[v2-sregTM] Ti-Nb-Sn compound Ti2NbSn in Fm-3m, Al(Sn), 1/8 substitution: density of electronic states g(E) within roughly 0.4 eV on either side of the Fermi level = 0.804 states/eV per atom
[PBEsol] La-Ga-Al compound LaGa2Al2 in I4/mmm: density of electronic states g(E) within roughly 0.4 eV on either side of the Fermi level = 0.425 states/eV per atom
[r²SCAN] Ba-In-Bi compound BaInBi4 in F-43m: density of electronic states g(E) within roughly 0.4 eV on either side of the Fermi level = 0.440 states/eV per atom
[r²SCAN] Ca2MnN3 (calcium manganese nitride) in P-1: density of electronic states g(E) within roughly 0.4 eV on either side of the Fermi level = 0.222 states/eV per atom, spin polarisation in the vicinity of the Fermi level = 89.36 %, maximum atom-resolved spin moment = 0.785 μB